Crystal & Space group & System & Functional & Remark & Result \\
\hline
InP & F-43m, #216 & indium vacancy in the phosphorus core of the 90° Shockley partial, Burgers vector 1/6⟨112⟩, line along ⟨110⟩, glide plane (111), core structure: glide set, with the double-period reconstruction, one defect per 16.7 Å of line & HSE06 on r²SCAN geometries & not checked against measurements; a neighbour fills the vacancy at the core or in the bulk & equilibrium charge state q at the dislocation core for EF = E_VBM + Eg/2 -1 e; most stable charge state in the bulk with the Fermi level at mid-gap 1 e; charge transition level ε(+3/+1) in the bulk, relative to the VBM 0.39 eV; charge transition level ε(+1/-3) in the bulk, relative to the VBM 1.08 eV \\
SiC & P63mc, #186 & He_i at the C core of the vacancy-type Frank partial, 4H, 1/4[0001] Burgers vector, ⟨11-20⟩ line, (0001) fault, lowest core configuration found, one defect per 12.3 Å of dislocation line & HSE06 on r²SCAN geometries & not checked against measurements; an electronic state is unsure & equilibrium charge state q at the dislocation core for EF = E_VBM + Eg/2 0.00 e; most stable charge state in the bulk with the Fermi level at mid-gap 0.00 e; (+2/0) transition level above the bulk valence band maximum for the defect at the dislocation core 1.04 eV \\